orthorhombic ZnInNO (010) surface (Pmc2_1, orthorhombic), 5.8 Å thick film by HISS+SOC (remark: doubtful: the cells may differ in a second way, such as a distortion that only some of them made, so their differences needn't come from the stated change) → calculated lowest direct bandgap 2.651 eV
monoclinic Hg3S2Se (010) surface (Cc, monoclinic), 12.7 Å thick film by HISS → calculated lowest direct bandgap 1.415 eV
SrInAlTe4, (100) surface slab, thickness t ≈ 12 Å (ordered-cell indices), Se substitution at the outermost Te sites by HISS → calculated lowest direct bandgap 2.390 eV
tetragonal Au2BrI (P4_2cm, tetragonal), 2D slab, 1L by rVV10 → calculated lowest direct bandgap 1.762 eV
tetragonal CsPb2F5 (100) surface (I4/mmm, tetragonal), 7.1 Å thick film by HSE06 (remark: doubtful: the cell's symmetry or starting geometry may have kept it from a lower structure) → calculated lowest direct bandgap 3.410 eV
trigonal Al2BP2As (11-20) surface (P3m1, trigonal), 3.7 Å thick film by PBEsol → calculated lowest direct bandgap 1.595 eV
monoclinic Hg5S3Se2 (100) surface (C2, monoclinic), 18.9 Å thick film by HISS+SOC → calculated lowest direct bandgap 1.321 eV
orthorhombic CsHg2GaSe4 (001) surface (I222, orthorhombic), 13.7 Å thick film by r2SCAN+SOC → calculated lowest direct bandgap 1.953 eV
MgBeSe2 (P3m1), (11-20) surface, 9.7 Å film by PBEsol → calculated lowest direct bandgap 2.910 eV
orthorhombic Cd5S2Se3 (100) surface (Imm2, orthorhombic), 4.2 Å thick film by HSE06 → calculated lowest direct bandgap 2.907 eV
orthorhombic KSnBr3 (100) surface (Cmcm, orthorhombic), 6.4 Å thick film by PBEsol → calculated lowest direct bandgap 1.173 eV
cubic SiN2 (001) surface (Pa-3, cubic), 4.4 Å thick film by PBEsol → calculated lowest direct bandgap 2.916 eV
Ba2InPbP, (010) film, about 10 Å thick (on the ordered crystal's own axes), with Al for the outermost In by HSE06 → calculated lowest direct bandgap 0.557 eV
rhombohedral ZnTe (R-3m, rhombohedral), 2D slab, 1L by HSE06+D3 → calculated lowest direct bandgap 1.881 eV, directional harmonic mean hole mass ⟨1/mh*⟩⁻¹ 0.245 m_e; vs experiment: bulk ZnTe (cubic, F-43m): band gap = 2.28 eV (300 K, direct)
rhombohedral Ti3AgS6 (11-20) surface (R-3, rhombohedral), 5.8 Å thick film by HSE06 (remark: doubtful) → calculated lowest direct bandgap 0.203 eV
tetragonal CsRbH2Cl4 (100) surface (I422, tetragonal), 14.3 Å thick film by HSE06 → calculated lowest direct bandgap 6.363 eV
trigonal Si4CGe3 (11-20) surface (P3m1, trigonal), 3.7 Å thick film by HSE06 → calculated lowest direct bandgap 1.182 eV
AgInGeO4 (I-4), (100) surface, 5.4 Å film by HSE06 → calculated lowest direct bandgap 2.268 eV
rhombohedral ZnInAsTe (11-20) surface (R3m, rhombohedral), 4.3 Å thick film by HSE06 → calculated lowest direct bandgap 2.535 eV
HgSbTeI (Cm), (010) surface, 6.4 Å film by HSE06 → calculated lowest direct bandgap 1.560 eV
cubic Ba2MgSeO6 (Fm-3m, cubic) by SOGGA → calculated lowest direct bandgap 1.097 eV
monoclinic Fr5Br2I3 (110) surface (C2/m, monoclinic), 10.1 Å thick film by HSE06 → calculated lowest direct bandgap 4.237 eV
TiPtO4 (I41md), (110) surface, 13.8 Å film by HSE12+SOC → calculated lowest direct bandgap 2.428 eV
Sr3As2 (Immm), (010) surface, 11.9 Å film by TM → calculated lowest direct bandgap 0.268 eV